First-principles data

At the B3LYP-D4/C-PCM level, the second intermediate in the aqueous cleavage of the Si-N bond of Si(OSiH3)3-NHSiH3 (a cluster model of silicon oxynitride) by water (helped by H3PO4) (3 further explicit waters, etchant at 1 mol/L, associative path; at this point: adduct) shows a Si-N bond distance (bond to the leaving group) of 2.040 Å. At the B3LYP-D4/C-PCM level, the third transition state in the aqueous cleavage of the Si-N bond of SiF3-NHSiH3 (a cluster model of silicon nitride) by water (helped by H2PO4⁻) (3 further explicit waters, etchant at 1 mol/L, associative path; at this point: Si-O forms) shows a Si-N bond distance (bond to the leaving group) of 1.938 Å, an imaginary frequency (absolute value) of 94 cm-1, a bond-forming Si–O distance of 2.769 Å and a ∠(incoming group···central atom–leaving group) of 89 °. At the B3LYP-D4/C-PCM level, the fifth transition state in the aqueous cleavage of the Si-N bond of Si(NHSiH3)(NH2)2-NHSiH3 (a cluster model of silicon nitride) by water (helped by H3PO4) (3 further explicit waters, etchant at 1 mol/L, associative path; at this point: H transfer) shows a Si-N bond distance (bond to the leaving group) of 1.963 Å and an imaginary frequency (absolute value) of 960 cm-1. According to B3LYP-D4/C-PCM, the intermediate in the aqueous cleavage of the Si-N bond of Si(OH)3-NH2 (a cluster model of silicon nitride) by water (no further explicit waters, etchant at 1 mol/L, associative path; at this point: adduct) has a Si-N bond distance (bond to the leaving group) of 1.990 Å. At the B3LYP-D4/C-PCM level, the third transition state in the aqueous cleavage of the Si-N bond of SiF2-NH in the ring SiF2NH(SiH2NH)2 (a cluster model of silicon nitride) by HF with H3O⁺ (3 further explicit waters, etchant at 1 mol/L, its parts already together, associative path; at this point: Si-N breaks) shows a Si-N bond distance (bond to the leaving group) of 2.657 Å and an imaginary frequency (absolute value) of 62 cm-1. According to B3LYP-D4/C-PCM, the sixth intermediate in the aqueous cleavage of the Si-N bond of Si(NH2)2F-NHSiH3 (a cluster model of silicon nitride) by H2SO4 (3 further explicit waters, etchant at 1 mol/L, its parts already together, associative path; at this point: adduct) has a Si-N bond distance (bond to the leaving group) of 1.939 Å. At the B3LYP-D4/C-PCM level, the second transition state for cleavage of the Si-N bond in the silicon nitride cluster model SiF$_3$-NHSiH$_3$ by aqueous H$_2$F$_3$⁻ (3 further explicit waters, etchant at 1 mol/L, associative path; at this point: H transfer) shows a Si-N bond distance (bond to the leaving group) of 1.794 Å and an imaginary frequency (absolute value) of 904 cm-1. According to B3LYP-D4/C-PCM, the first transition state in the aqueous cleavage of the Si-N bond of Si(NHSiH3)3-NH2 (a cluster model of silicon nitride) by water (helped by F⁻) (3 further explicit waters, etchant at 1 mol/L, associative path; at this point: Si-O forms) has a Si-N bond distance (bond to the leaving group) of 1.828 Å, an imaginary frequency (absolute value) of 114 cm-1, a bond-forming Si–O distance of 2.634 Å and a ∠(incoming group···central atom–leaving group) of 75 °. At the B3LYP-D4/C-PCM level, the first transition state in the aqueous cleavage of the Si-N bond of Si(NH2)2(OH)-N(SiH3)2 (a cluster model of silicon nitride) by F⁻ (3 further explicit waters, etchant at 1 mol/L, associative path; at this point: Si-F forms) shows a Si-N bond distance (bond to the leaving group) of 1.789 Å, an imaginary frequency (absolute value) of 132 cm-1, a bond-forming Si–F distance of 2.215 Å and a ∠(incoming group···central atom–leaving group) of 178 °. According to ωB97X-D3(BJ), the reactant complex of the gas-phase reaction Si(CH3)3(NHSi(CH3)3) + Si(OH)3(Si(OH)3) → Si(CH3)3(Si(OH)3) + Si(CH3)3(NHSi(OH)3) (singlet; second reactant: a molecular model of an oxygen vacancy, which is an Si-Si bond; surface modeled: silica) has a Si-N bond length (bond that breaks during the reaction) of 1.75 Å, a Mayer bond order of the reaction's scissile Si–N bond of 0.98, a bond length d_Si–Si of the cleaving bond of 2.33 Å, a Si–Si Mayer bond order (breaking bond) of 0.88, a Si–Si distance (bond formed in the reaction) of 4.40 Å and a Si–Si Mayer bond order (bond formed in the reaction) of 0.00. According to ωB97X-D3(BJ), the SiH$_3$N(CH$_3$)$_2$ + SiH$_2$I$_2$ → SiH$_3$I + SiH$_2$IN(CH$_3$)$_2$ ligand-exchange transition state in the gas phase (singlet-state reaction) has a breaking silicon–nitrogen bond distance of 1.98 Å, a MBO(Si–N) for the breaking bond of 0.67, a breaking silicon–iodine bond distance of 2.91 Å, a MBO(Si–I) for the breaking bond of 0.42, a r(Si–I) for the bond being formed of 2.76 Å and a Mayer bond order (MBO) of the Si–I bond being formed of 0.62. At the B3LYP-D4/C-PCM level, the sixth intermediate in the aqueous cleavage of the Si-N bond of Si(NHSiH3)2F-NHSiH3 (a cluster model of silicon nitride) by water (helped by H3PO4) (3 further explicit waters, etchant at 1 mol/L, associative path; at this point: adduct) shows a Si-N bond distance (bond to the leaving group) of 1.951 Å, a Si–O bond distance (new bond) of 1.673 Å and an entering group–reaction centre–leaving group bond angle of 86 °. At the B3LYP-D4/C-PCM level, the second intermediate for Si-N bond breaking in silicon nitride wet etching (cluster model Si(OH)$_3$-NH$_2$, aqueous, H2O attack assisted by H$_3$PO$_4$) (3 further explicit waters, etchant at 1 mol/L, associative path; at this point: adduct) shows a Si-N bond distance (bond to the leaving group) of 1.984 Å. According to B3LYP-D4/C-PCM, the fifth transition state in the aqueous cleavage of the Si-N bond of Si(NH2)3-NHSi(NH2)3 (a cluster model of silicon nitride) by HF with H3O⁺ (3 further explicit waters, etchant at 1 mol/L, its parts already together, associative path; at this point: H transfer) has a Si-N bond distance (bond to the leaving group) of 1.799 Å and an imaginary frequency (absolute value) of 1049 cm-1. According to B3LYP-D4/C-PCM, the second transition state in the aqueous cleavage of the Si-N bond of Si(OH)3-NHSiH3 (a cluster model of silicon nitride) by HF with acetic acid (3 further explicit waters, etchant at 1 mol/L, its parts already together, associative path; at this point: Si-N breaks) has a Si-N bond distance (bond to the leaving group) of 2.429 Å and an imaginary frequency (absolute value) of 137 cm-1. According to B3LYP-D4/C-PCM, the fourth transition state in the aqueous cleavage of the Si-N bond of Si(NH2)2(OH)-NHSiH3 (a cluster model of silicon nitride) by acid hydrolysis with H3O⁺ (3 further explicit waters, etchant at 1 mol/L, associative path; at this point: 2 H transfers) has a Si-N bond distance (bond to the leaving group) of 1.887 Å and an imaginary frequency (absolute value) of 1327 cm-1. According to ωB97X-D3(BJ), the vapor-phase ligand metathesis of SiF$_4$ with SiH$_3$N(CH$_3$)$_2$ giving SiF$_3$N(CH$_3$)$_2$ and SiH$_3$F has a Si-N bond length in the first product (bond formed by the reaction) of 1.67 Å, a Mayer bond order of the new Si-N bond in the first product of 1.26, a net atomic charge of Si in the first product by Hirshfeld partitioning of 0.60 e, a r_Si–F (new bond in product 2) of 1.61 Å, a MBO(Si–F) for the new bond in the second product of 1.06 and a charge on the silicon centre in the second product by Hirshfeld partitioning of 0.43 e. According to B3LYP-D4/C-PCM, the first transition state in the aqueous cleavage of the Si-N bond of Si(OH)3-NHSiH3 (a cluster model of silicon nitride) by F⁻ (no further explicit waters, etchant at 1 mol/L, associative path; at this point: Si-F forms) has a Si-N bond distance (bond to the leaving group) of 1.713 Å, an imaginary frequency (absolute value) of 161 cm-1, a bond-forming Si–F distance of 2.388 Å and a ∠(incoming group···central atom–leaving group) of 82 °. At the B3LYP-D4/C-PCM level, the second intermediate in the aqueous cleavage of the Si-N bond of Si(NHSiH3)3-NH2 (a cluster model of silicon nitride) by HF with H3PO4 (3 further explicit waters, etchant at 1 mol/L, its parts already together, associative path; at this point: adduct) shows a Si-N bond distance (bond to the leaving group) of 2.024 Å, a Si–O bond distance (new bond) of 1.768 Å and an entering group–reaction centre–leaving group bond angle of 177 °. At the ωB97X-D3(BJ) level, the gas-phase reaction Si(CH3)2(N(CH3)2)2 + cyclo[NHSiH2NHSiH2] → Si(CH3)2(N(CH3)2)(cyclo[NSiH2NHSiH2]) + HN(CH3)2 (second reactant: a molecular model of a silazane ring of two Si; surface modeled: silicon nitride) shows a Si-N bond length in the first product (bond formed by the reaction) of 1.72 Å, a Mayer bond order of the new Si-N bond in the first product of 1.06, a Hirshfeld charge of the reaction-site Si atom in the first product of 0.45 e, a r_H–N (new bond in product 2) of 1.01 Å and a MBO(H–N) for the new bond in the second product of 0.98. According to B3LYP-D4/C-PCM, transition state 2 for aqueous-phase rupture of the Si–N bond by H₂O with H$_2$SO$_4$ assistance in a Si(NHSiH$_3$)$_2$(OH)-NHSiH$_3$ cluster representing silicon nitride (3 further explicit waters, etchant at 1 mol/L, its parts already together, associative path; at this point: H transfer) has a Si-N bond distance (bond to the leaving group) of 1.990 Å and an imaginary frequency (absolute value) of 900 cm-1. According to B3LYP-D4/C-PCM, the second intermediate in the aqueous cleavage of the Si-N bond of Si(SiH3)2(NH2)-NHSiH3 (a cluster model of silicon-rich nitride) by acid hydrolysis with H3O⁺ (3 further explicit waters, etchant at 1 mol/L, associative path; at this point: adduct) has a Si-N bond distance (bond to the leaving group) of 2.091 Å, a Si–O bond distance (new bond) of 1.667 Å and an entering group–reaction centre–leaving group bond angle of 84 °. At the B3LYP-D4/C-PCM level, the first transition structure in the reaction where NH$_3$ cleaves the Si–N bond of Si(NHSiH$_3$)$_2$(OH)–NHSiH$_3$ (a molecular model of silicon nitride) in water (3 further explicit waters, etchant at 1 mol/L, associative path; at this point: Si-N forms) shows a Si-N bond distance (bond to the leaving group) of 1.949 Å, an imaginary frequency (absolute value) of 128 cm-1, a bond-forming Si–N distance of 2.537 Å and a ∠(incoming group···central atom–leaving group) of 178 °. According to B3LYP-D4/C-PCM, the fourth intermediate in the aqueous cleavage of the Si-N bond of Si(NH2)2(OH)-N(SiH3)2 (a cluster model of silicon nitride) by acid hydrolysis with H3O⁺ (3 further explicit waters, etchant at 1 mol/L, associative path; at this point: adduct) has a Si-N bond distance (bond to the leaving group) of 2.023 Å.